Computed values

* Ca5Ge2S (space group Cmcm): r2SCAN net magnetic moment 0.00 μB/atom
* Li$_{2}$VF$_{6}$ (space group P4$_{2}$/mnm): r2SCAN+U (remark: the magnetic order is undecided) net magnetic moment 0.11 μB/atom
* Ba3SrSc2Os2O12 (space group Pn-3m): r2SCAN net magnetic moment 0.00 μB/atom
* FeCo2Rh3 (space group Cmmm): r2SCAN net magnetic moment 1.81 μB/atom
* Hf$_{3}$N$_{2}$ (space group I4/mmm): r2SCAN net magnetic moment 0.00 μB/atom
* Ti$_{2}$VCoZnSi (space group Pmmn): r2SCAN (remark: the magnetic order is undecided) net magnetic moment 0.00 μB/atom
* Fe$_{3}$Ru$_{3}$Ag (space group C2/m): r2SCAN (remark: the magnetic order is undecided) net magnetic moment 1.18 μB/atom
* Bi$_{2}$O$_{3}$ (space group P4$_{1}$2$_{1}$2): r2SCAN+rVV10 net magnetic moment 0.00 μB/atom
* Ni$_{15}$S$_{32}$ (space group C2/m): r2SCAN net magnetic moment 0.05 μB/atom
* PdC (space group P$\bar{3}$): r2SCAN+rVV10 (remark: the magnetic order is undecided) net magnetic moment 0.21 μB/atom
* CsOsO$_{4}$ (space group I4$_{1}$/a): r2SCAN (remark: the magnetic order is undecided) net magnetic moment 0.17 μB/atom
* LiCd2AlTe4 (space group I-4): HSE06 net magnetic moment 0.00 μB/atom
* ZnGa$_{2}$TiO$_{6}$ (space group Pna2$_{1}$): r2SCAN net magnetic moment 0.00 μB/atom
* CuAl$_{2}$Sn$_{2}$P$_{5}$ (space group P3m1): r2SCAN+rVV10 net magnetic moment 0.00 μB/atom
* LuMoO3 (space group Immm): r2SCAN net magnetic moment 0.00 μB/atom
* GaAl$_{4}$N$_{5}$ (space group P2$_{1}$): r2SCAN net magnetic moment 0.00 μB/atom